With optPBE-vdW, we obtain for BiAs$_{3}$Te$_{6}$ in P2$_{1}$/m, monoclinic a directionally averaged hole effective mass (harmonic mean) of 0.426 m0.

Calculations on RuLaBa$_{2}$O$_{6}$ in R$\bar{3}$, rhombohedral ([1$\bar{1}$00] axis strained uniaxially by +1.6%) with vdW-DF2 yield a magnetic moment per atom of 0.30 μB per atom.

With r2SCAN meta-GGA, we obtain for Zn$_{2}$Hg$_{2}$MgTe$_{5}$ in R3m, rhombohedral (R3m ordering, 29% unlike pairs) an E$_{rel}$ (reference: R3m ordering, 43% unlike pairs) of 0.199 meV/atom.

With HSE06 hybrid DFT, we obtain for GaCu$_{8}$Ge$_{2}$ in Immm, orthorhombic a mean density of states in a window of roughly ±0.4 eV centred on E$_{F}$ of 0.222 states/eV per atom.

With PET-OMat-S (machine-learned potential), we obtain for Ni$_{5}$Pd$_{4}$Fe$_{4}$ in I4/m, tetragonal an elastic constant C$_{44}$ of 99.61 GPa, a ν$_{VRH}$ of 0.337, a longitudinal acoustic velocity (polycrystalline average) of 5.145 km s⁻¹, a polycrystalline transverse sound velocity of 2.549 km s⁻¹ and a Debye temperature Θ$_{D}$ from the average sound velocity of 365.3 K.

With r2SCAN meta-GGA, we obtain for antiperovskite SnBa$_{3}$O a B$_{0}$ of 41 GPa.

Calculations on CdLi$_{2}$SiSe$_{4}$ in Pmn2$_{1}$, orthorhombic with MACE-MPA-0+D3(BJ) (machine-learned potential) yield an enthalpy of formation of -0.84 eV per atom.

Calculations on W$_{3}$NbS$_{4}$Se$_{4}$ in Imm2, orthorhombic ([001] axis strained uniaxially by +3%) with rVV10 yield a mean atomic volume of 20.7 Å³ per atom.

Calculations on calcium silicofluoride (CaSiF6) in R-3 with HSE06 hybrid DFT (remark: doubtful: it relaxed to a cell whose proportions differ from the given one's by over 8%) yield an optical absorption threshold at 10 per micron of 10.99 eV, a reflectance at 589 nm of 1.728 %, a refractive index n (λ = 589 nm) of 1.303, an optical extinction coefficient at a wavelength of 589 nm of 0.000, a refractive index n (λ = 193 nm) of 1.339 and an optical extinction coefficient at a wavelength of 193 nm of 0.000.

Calculations on Pd$_{3}$Ru in Pm$\bar{3}$m, cubic with LAK yield a mean density of states in a window of roughly ±0.2 eV centred on E$_{F}$ of 1.557 states/eV per atom.

With mBEEF, we obtain for MoNi in Pm$\bar{3}$m, cubic an enthalpy of formation of 0.32 eV per atom.

With TM, we obtain for Bi$_{3}$Se$_{4}$ in R$\bar{3}$m, rhombohedral ([0001] axis strained uniaxially by -1%) a mean density of states in a window of roughly ±0.2 eV centred on E$_{F}$ of 0.380 states/eV per atom.